compound, symmetry, case, method, result
InAl4As4Sb, Imm2, "Zn substituting for Al (site 2 of 4), 1 in 12", LDA, lattice constant a 4.043 Å; lattice constant b 4.112 Å; lattice constant c 29.45 Å; mean distance from the doped site to its 4 nearest neighbours 2.518 Å; change in volume per atom -0.514 %
In3Al2N5 (indium aluminum nitride), "R3m, rhombohedral", "substitutional Pb impurity at the In site (Pb_In) (site 2 of 3), substitution level 1/12", PBE, lattice constant a 3.387 Å; lattice constant c 42.19 Å; mean distance from the doped site to its 4 nearest neighbours 2.248 Å; change in volume per atom 1.194 %